DFT results

At the DFT (LDA) level, As3 Sb1 Te6 (space group P2₁/m) shows a calculated widest gap near the Fermi level of 0.296 eV and a calculated gap between filled and empty levels of 0.296 eV. According to HSE12s, the (100) surface of Co2 Ni1 Pt1 (space group I4/mmm) (3.6 Å film) (remark: doubtful: the cells may be in different spin or electronic states, so their differences needn't come from the stated change) has a net magnetic moment of 1.6 μB/atom. According to DFT (r2SCAN), a neutral vacant zinc site (Va_Zn) (site 2 of 5) in Ca1 Y1 Zn10 (space group Pmmm) (24-atom cell) has a density of states within about 0.4 eV of the Fermi level of 0.328 states/eV per atom. At the rev-vdW-DF2 level, TaW3S6Se2 (space group Pmm2) shows a density of states within about 0.4 eV of the Fermi level of 0.247 states/eV per atom. According to hybrid DFT (HSE06), a neutral iridium-on-aluminum antisite (Ir_Al) in ordered IrGa₀.₇₅Al₀.₂₅ (space group P4/mmm) (32-atom cell, from the pure elements) (remark: doubtful: it includes the strain energy of another functional's geometry) has a formation energy of 4.0 eV. At the DFT (PBEsol) level, AuInBi (space group P63mc) shows a lattice constant a of 4.490 Å, a lattice constant c of 8.934 Å, a density of 11.09 g/cm³, a mean distance to the nearest neighbour of 2.841 Å and a shortest distance between two atoms of 2.801 Å. According to r2SCAN+D3(BJ)-ATM, In substituting for Ag (site 3 of 3) in CaAg6Al6 (space group C2/m) (1 in 12) has a density of states within about 0.4 eV of the Fermi level of 0.275 states/eV per atom. According to DFT (r2SCAN), the (110) surface of PdCrO4 (space group I41md) (8.9 Å film) has a work function of 6.6 eV.